Computed values

According to r2SCAN meta-GGA, diffusion of the Al self-interstitial along the Σ5 (310)[001] symmetric tilt grain boundary in CsCl-type RuAl (remark: not checked against measurements; may depend on the cell's width; the defect's lowest form includes an antisite, and might come apart; a path might leave an antisite behind) has a migration barrier along the easiest direction, referenced to bulk of 1.17 eV and a migration barrier in the easiest direction minus the bulk's, plus the segregation energy of -2.64 eV.